1. Sc3CuIn2Al3 (P-62m): PET-OMAD-S (machine-learned potential) c44 69.07 GPa, Poisson's ratio (Hill) 0.259, speed of sound (longitudinal, polycrystalline) 5.372 km s⁻¹, transverse sound velocity vt of the polycrystalline aggregate 3.064 km s⁻¹, Debye temperature ΘD from the average sound velocity 381.2 K
2. Au-Zn compound AuZn3 (Pm-3m): DFT-PBEsol c44 25.93 GPa, Poisson's ratio (Hill) 0.400, speed of sound (longitudinal, polycrystalline) 3.690 km s⁻¹, transverse sound velocity vt of the polycrystalline aggregate 1.505 km s⁻¹, Debye temperature ΘD from the average sound velocity 207.6 K
3. La-Y-Ag-Zn compound LaYAgZn (F-43m): DFT-HSE06 c44 30.88 GPa, Poisson's ratio (Hill) 0.292, speed of sound (longitudinal, polycrystalline) 3.779 km s⁻¹, transverse sound velocity vt of the polycrystalline aggregate 2.048 km s⁻¹, Debye temperature ΘD from the average sound velocity 230.1 K
4. Ca-Li-Y-In compound CaLiYIn (F-43m): DFT-HSE06 c44 39.49 GPa, Poisson's ratio (Hill) 0.203, speed of sound (longitudinal, polycrystalline) 4.526 km s⁻¹, transverse sound velocity vt of the polycrystalline aggregate 2.762 km s⁻¹, Debye temperature ΘD from the average sound velocity 302.1 K
5. cesium magnesium silver telluride CsMgAgTe2 (I-4m2): PET-OMAD-S+D3(BJ) (machine-learned potential) c44 17.47 GPa, Poisson's ratio (Hill) 0.265, speed of sound (longitudinal, polycrystalline) 2.947 km s⁻¹, transverse sound velocity vt of the polycrystalline aggregate 1.666 km s⁻¹, Debye temperature ΘD from the average sound velocity 178.1 K
6. Al4AsSb3 (I-42m): PET-OMAD-S (machine-learned potential) c44 39.52 GPa, Poisson's ratio (Hill) 0.263, Vickers hardness HV from an empirical formula 4.628 GPa, speed of sound (longitudinal, polycrystalline) 4.795 km s⁻¹, transverse sound velocity vt of the polycrystalline aggregate 2.718 km s⁻¹, Debye temperature ΘD from the average sound velocity 298.4 K
7. HfTiOS (P-3m1): MACE-MPA-0 (machine-learned potential) c44 94.09 GPa, Poisson's ratio (Hill) 0.344, speed of sound (longitudinal, polycrystalline) 6.029 km s⁻¹, transverse sound velocity vt of the polycrystalline aggregate 2.939 km s⁻¹, Debye temperature ΘD from the average sound velocity 412.0 K
8. TaNb3C2Sb2 (P3m1): PET-OMat-S (machine-learned potential) c44 99.42 GPa, Poisson's ratio (Hill) 0.294, speed of sound (longitudinal, polycrystalline) 5.459 km s⁻¹, transverse sound velocity vt of the polycrystalline aggregate 2.949 km s⁻¹, Debye temperature ΘD from the average sound velocity 388.4 K
9. gold iridium sulfide AuIrS2 (R-3m): PET-OMat-S (machine-learned potential) c44 19.00 GPa, Poisson's ratio (Hill) 0.359, speed of sound (longitudinal, polycrystalline) 4.093 km s⁻¹, transverse sound velocity vt of the polycrystalline aggregate 1.921 km s⁻¹, Debye temperature ΘD from the average sound velocity 238.6 K
10. scandium yttrium nitride ScYN2 (P4mm): PET-OMat-S (machine-learned potential) c44 131.7 GPa, Poisson's ratio (Hill) 0.195, speed of sound (longitudinal, polycrystalline) 8.136 km s⁻¹, transverse sound velocity vt of the polycrystalline aggregate 5.007 km s⁻¹, Debye temperature ΘD from the average sound velocity 695.4 K
11. LuGaSe2 (R-3m): DFT-PBEsol c44 38.25 GPa, Poisson's ratio (Hill) 0.221, speed of sound (longitudinal, polycrystalline) 3.518 km s⁻¹, transverse sound velocity vt of the polycrystalline aggregate 2.106 km s⁻¹, Debye temperature ΘD from the average sound velocity 239.4 K
12. Ti-Ni-Al compound Ti2Ni3Al (P4/mmm): PET-OMat-S (machine-learned potential) c44 60.50 GPa, Poisson's ratio (Hill) 0.409
13. palladium silicide Pd3Si (Pm-3m): DFT (LDA) c44 98.69 GPa, Poisson's ratio (Hill) 0.344, speed of sound (longitudinal, polycrystalline) 5.579 km s⁻¹, transverse sound velocity vt of the polycrystalline aggregate 2.719 km s⁻¹, Debye temperature ΘD from the average sound velocity 381.1 K
14. ruthenium palladium silicide RuPdSi (F-43m): DFT-r2SCAN c44 42.35 GPa, Poisson's ratio (Hill) 0.353, speed of sound (longitudinal, polycrystalline) 5.854 km s⁻¹, transverse sound velocity vt of the polycrystalline aggregate 2.786 km s⁻¹, Debye temperature ΘD from the average sound velocity 379.7 K
15. Ti-Ru-Zn-Sn compound TiRuZnSn (I-4m2): PET-OMAD-S (machine-learned potential) c44 33.60 GPa, Poisson's ratio (Hill) 0.410, speed of sound (longitudinal, polycrystalline) 4.656 km s⁻¹, transverse sound velocity vt of the polycrystalline aggregate 1.819 km s⁻¹, Debye temperature ΘD from the average sound velocity 245.8 K
16. WTiC2 (P-6): PET-OMat-S (machine-learned potential) c44 117.7 GPa, Poisson's ratio (Hill) 0.315, speed of sound (longitudinal, polycrystalline) 6.540 km s⁻¹, transverse sound velocity vt of the polycrystalline aggregate 3.396 km s⁻¹, Debye temperature ΘD from the average sound velocity 504.6 K
17. V-Mo-Ru compound V2MoRu (P4/mmm): MACE-MPA-0 (machine-learned potential) c44 76.46 GPa, Poisson's ratio (Hill) 0.340, speed of sound (longitudinal, polycrystalline) 6.699 km s⁻¹, transverse sound velocity vt of the polycrystalline aggregate 3.301 km s⁻¹, Debye temperature ΘD from the average sound velocity 455.7 K
18. Mg-Ga compound Mg3Ga (Pm-3m): DFT-PBEsol c44 26.66 GPa, Poisson's ratio (Hill) 0.277, speed of sound (longitudinal, polycrystalline) 5.077 km s⁻¹, transverse sound velocity vt of the polycrystalline aggregate 2.819 km s⁻¹, Debye temperature ΘD from the average sound velocity 344.2 K
19. AuCuInGaSe4 (I-4): PET-OMat-S (machine-learned potential) c44 24.93 GPa, Γ-point frequency of the computational cell's topmost phonon branch 221.7 cm^-1, Poisson's ratio (Hill) 0.343, speed of sound (longitudinal, polycrystalline) 3.622 km s⁻¹, transverse sound velocity vt of the polycrystalline aggregate 1.772 km s⁻¹, Debye temperature ΘD from the average sound velocity 201.5 K
20. Li-Nb-Pt-Hg compound LiNbPtHg (F-43m): DFT (LDA) c44 100.7 GPa, Poisson's ratio (Hill) 0.350, speed of sound (longitudinal, polycrystalline) 4.348 km s⁻¹, transverse sound velocity vt of the polycrystalline aggregate 2.091 km s⁻¹, Debye temperature ΘD from the average sound velocity 281.6 K
21. Pd-Tl compound Pd7Tl (I4/mmm): GFN1-xTB (tight binding) c44 30.02 GPa, Poisson's ratio (Hill) 0.412, speed of sound (longitudinal, polycrystalline) 3.528 km s⁻¹, transverse sound velocity vt of the polycrystalline aggregate 1.367 km s⁻¹, Debye temperature ΘD from the average sound velocity 180.9 K
22. CaIr2SiSn (I4mm): PET-OMAD-S (machine-learned potential) c44 54.71 GPa, Poisson's ratio (Hill) 0.280, speed of sound (longitudinal, polycrystalline) 4.377 km s⁻¹, transverse sound velocity vt of the polycrystalline aggregate 2.420 km s⁻¹, Debye temperature ΘD from the average sound velocity 302.2 K
23. Ta-Rh-Pb compound TaRhPb (F-43m): DFT (LDA) c44 61.99 GPa, Poisson's ratio (Hill) 0.348, speed of sound (longitudinal, polycrystalline) 4.314 km s⁻¹, transverse sound velocity vt of the polycrystalline aggregate 2.085 km s⁻¹, Debye temperature ΘD from the average sound velocity 259.3 K
24. magnesium indium aluminum selenide MgInAlSe4 (I-4): PET-OMat-S (machine-learned potential) c44 24.46 GPa, Poisson's ratio (Hill) 0.268, speed of sound (longitudinal, polycrystalline) 3.498 km s⁻¹, transverse sound velocity vt of the polycrystalline aggregate 1.970 km s⁻¹, Debye temperature ΘD from the average sound velocity 214.3 K